According to DFT-PBEsol, TiZrHfS6 (space group P3m1) (remark: doubtful: it includes the strain energy of another functional's geometry) has a formation energy per atom of -1.50 eV per atom.

At the DFT-PBEsol level, SnZnCu2SeTe3 (space group Cm) shows a formation energy per atom of -0.21 eV per atom.

According to r2SCAN+rVV10, Zn3MgGe4As8 (space group P1) has a formation energy per atom of -0.23 eV per atom.

According to TM, ZnCd5STe5 (space group P3m1) (remark: doubtful: it includes the strain energy of another functional's geometry) has a formation energy per atom of -0.35 eV per atom.

According to DFT-PBEsol, NbZrCB (space group P4/mmm) has a formation energy per atom of -0.62 eV per atom.

At the DFT-r2SCAN level, In4O5Te (space group C2/m) shows a formation energy per atom of -1.18 eV per atom.

At the DFT-PBEsol level, NiHfP (space group P-6m2) shows a formation energy per atom of -1.17 eV per atom.

According to DFT-PBEsol, MnZrCa2O6 (space group Fm-3m) (remark: not the ground state) has a formation energy per atom of -2.80 eV per atom.